{"formula": "bare Rh(111)", "case": "band of the antisymmetric Hf-Cl stretch of Cl bonded to Hf and Rh (one mode per cell) at the reacting site after the step HfCl4 → HfCl3* + Cl*, 1.0 nm² cell", "xc": "r²SCAN+rVV10", "remark": "noisy force constants; the product may have lower forms", "interatomic force constant along the bond axis, from the Cartesian Hessian [eV/Å²]": 9.8}
{"formula": "AlN(10-10), with one NH2 on each top Al and one H on each top N", "case": "band of the N-C stretch of CH3 bonded to N (mixed with the N-C stretch of CH2 bonded to C and N; C-C stretch of CH3 bonded to C; the highest in wavenumber of 3 such; one mode per cell) at the reacting site after the step N-H* + Hf(NEtMe)4 → N-Hf(NEtMe)3* + HNEtMe, 0.9 nm² cell", "xc": "r²SCAN+rVV10", "remark": "noisy force constants; the product may have lower forms", "interatomic force constant along the bond axis, from the Cartesian Hessian [eV/Å²]": 19.6, "contribution of the assigned motion to the band [%]": 46}